Simulation summary

Calculations on a tetragonal SnO₂ (100)/orthorhombic Ag₂SO₄ (111) stack, coincidence cell 2 with r2SCAN+rVV10 with HSE06 band edges yield a valence offset (film less substrate) of -1.32 eV and a conduction offset (film less substrate) of -1.63 eV.